Calculated properties

At the r2SCAN meta-GGA level, a Ga atom (bonded to 5 O; 3.30 Å from the defect) at an O vacancy holding one H (charge -1; as H on metal; the missing O was bonded to 3 Ga; nearest metals Ga at 1.8 Å, Ga at 1.8 Å, Ga at 2.0 Å, Ga at 3.3 Å and Ga at 3.6 Å) in amorphous In-Ga oxide (In:Ga = 1:5) (remark: such values missed their lab check; a learned potential made the glass; metals trap two of the electrons, and in HSE06 such forms are almost never as stable as charge +1) shows a gallium-71 quadrupolar coupling C_Q of 7.7 MHz and an EFG asymmetry parameter η of 0.64.

At the HSE06 on r²SCAN geometries level, a Ga atom (bonded to 5 O; 2.80 Å from the defect) at interstitial H (charge -1; as H on metal; nearest metals Ga at 1.7 Å, Zn at 1.8 Å, Ga at 2.8 Å, Ga at 3.0 Å and Ga at 3.1 Å) in amorphous In-Ga-Zn oxide (In:Ga:Zn = 1:4:1) (remark: such values missed their lab check; a learned potential made the glass; usually not the lowest form at this charge) shows a gallium-71 quadrupolar coupling C_Q of -15.1 MHz.

According to r2SCAN meta-GGA, a Ga atom (bonded to 5 O; 3.69 Å from the defect) at an O vacancy holding one H (charge -1; as H on metal; the missing O was bonded to 3 Ga; nearest metals Ga at 1.4 Å, Ga at 1.7 Å, Ga at 2.1 Å, Ga at 3.1 Å and Ga at 3.5 Å) in Ga2O3 (amorphous) (remark: such values missed their lab check; a learned potential made the glass; metals trap two of the electrons; the sign means little, as η is near 1) has a gallium-71 quadrupolar coupling C_Q of -18.7 MHz and an EFG asymmetry parameter η of 0.96.

According to LAK on r²SCAN geometries, a Ga atom (bonded to 5 O at 1.86 to 2.03 Å) in amorphous In-Ga-Zn oxide (In:Ga:Zn = 2:3:1) (defect-free, quenched sample 3) (remark: such values missed their lab check; a learned potential made the glass) has a gallium-71 quadrupolar coupling C_Q of -11.6 MHz.

According to HSE06 on r²SCAN geometries, a Ga atom (bonded to 4 O; 1.56 Å from the defect) at an O vacancy (charge +2; the missing O was bonded to 3 Ga; nearest metals Ga at 1.6 Å, Ga at 2.2 Å, Ga at 2.6 Å, Ga at 3.3 Å and Ga at 3.4 Å) in amorphous gallium zinc oxide with an atomic Ga:Zn ratio of 5:1 (remark: such values missed their lab check; a learned potential made the glass; includes a lasting rearrangement of the glass) has a gallium-71 quadrupolar coupling C_Q of 21.0 MHz.

According to LAK on r²SCAN geometries, a Ga atom (bonded to 4 O; 3.11 Å from the defect) at interstitial H (charge -1; as H on metal; nearest metals Zn at 1.6 Å, Zn at 1.8 Å, Ga at 3.1 Å, Ga at 3.2 Å and Zn at 3.3 Å) in amorphous gallium zinc oxide with an atomic Ga:Zn ratio of 1:1 (remark: such values missed their lab check; a learned potential made the glass; usually not the lowest form at this charge) has a gallium-71 quadrupolar coupling C_Q of 13.7 MHz.

According to LAK on r²SCAN geometries, a Ga atom (bonded to 4 O at 1.81 to 1.94 Å) in amorphous Ga-Zn oxide (Ga:Zn = 2:1) (defect-free, quenched sample 6) (remark: such values missed their lab check; a learned potential made the glass) has a gallium-71 quadrupolar coupling C_Q of 21.6 MHz.

According to HSE06 on r²SCAN geometries, a Ga atom (bonded to 5 O; 2.54 Å from the defect) at interstitial H (charge +1; as a hydroxyl; nearest metals Zn at 2.3 Å, Ga at 2.5 Å, In at 2.6 Å, In at 3.4 Å and In at 3.4 Å) in amorphous In-Ga-Zn-O (In:Ga:Zn = 4:1:1) (remark: such values missed their lab check; a learned potential made the glass; includes a lasting rearrangement of the glass) has a gallium-71 quadrupolar coupling C_Q of 13.1 MHz.